{"compound": "Li diffusion in bulk Rh", "method": "DFT-r2SCAN", "remark": "this method missed its lab check", "energy of the substitutional Li above the most stable state of Li there [eV]": 0.00, "energy of the pair of substitutional Li and a vacancy on Rh sites above the most stable state of Li there [eV]": 1.79, "energy of the Li interstitial or interstitialcy above the most stable state of Li there [eV]": 3.10}